Computed values

formula; space group; system; method; remark; formation energy [eV]
rhombohedral indium gallium zinc oxide (InGaZnO4); #160; neutral missing Zn atom, 28-atom supercell, referenced to the pure elements; DFT (PBEsol); -; 6.06
hexagonal NbWMo2Se8; #187; neutral missing Se atom (site 3 of 4), 36-atom supercell, referenced to the pure elements; MACE-MPA-0 (machine-learned potential); doubtful: it includes the strain energy of another functional's geometry; 2.42
orthorhombic ordered Sn0.5Ge0.5O2; #65; neutral missing Sn atom, 24-atom supercell, referenced to the pure elements; r2SCAN+D3(BJ)-ATM; -; 12.07
hexagonal HgZn2S3; #186; neutral missing Zn atom (site 1 of 2), 36-atom supercell, referenced to the pure elements; DFT (PBE); -; 3.68
tetragonal Ti3NbCo8; #115; neutral missing Ti atom (next to 12 Co and 4 Ti), 24-atom supercell, referenced to the pure elements; PET-OMat-S (machine-learned potential); -; 2.95
CaF2; I4/mmm; neutral F vacancy, under +1% of biaxial strain in the (001) plane, 24-atom cell, Ca-rich; WC; doubtful: it includes the strain energy of another functional's geometry; 0.66
Al2AsSb; P3m1; neutral As-on-Sb antisite (site 3 of 3), 48-atom cell, from the pure elements; BLYP+D4; doubtful: it includes the strain energy of another functional's geometry; -0.71
monoclinic ordered Ge1.5Si1.5N4; #6; neutral missing Si atom (site 3 of 3), 28-atom supercell, referenced to the pure elements; DFT (PBE); doubtful: it includes the strain energy of another functional's geometry; 10.67
magnesium metatitanate (MgTiO3); -; neutral Ti antisite on the Mg site in a sheet, 30-atom supercell, referenced to the pure elements; SevenNet-l3i5 (machine-learned potential); -; -0.24
W2Mo2Te5SSe2; Cm; neutral Te vacancy (site 5 of 5), 24-atom cell, from the pure elements; DFT (r2SCAN); doubtful: it includes the strain energy of another functional's geometry; 2.18
tetragonal RuCuAl4; #97; neutral C interstitial, 24-atom supercell, referenced to the pure elements; DFT (PBE); doubtful: it includes the strain energy of another functional's geometry; 0.79
trigonal HfMoC; #156; neutral missing Hf atom, 27-atom supercell, referenced to the pure elements; DFT (PBE); -; 4.59
trigonal ScFeGe; #157; neutral missing Ge atom (next to 6 Fe and 3 Sc), 27-atom supercell, referenced to the pure elements; PET-OMat-S (machine-learned potential); -; 2.64
tetragonal Hf2ZrTiO8; #121; neutral missing O atom (4-fold site), 24-atom supercell, referenced to the pure elements; DFT (r2SCAN); -; 6.01
monoclinic ordered Si0.5Ge2.5N4; #6; neutral missing Ge atom (site 2 of 5), 28-atom supercell, referenced to the pure elements; DFT (PBE); -; 8.69
GeSb2Te4; -; neutral Sb-on-Te antisite (next to 3 Ge and 3 Sb) in a sheet, 28-atom cell, from the pure elements; DFT (LDA); doubtful: it includes the strain energy of another functional's geometry; 0.53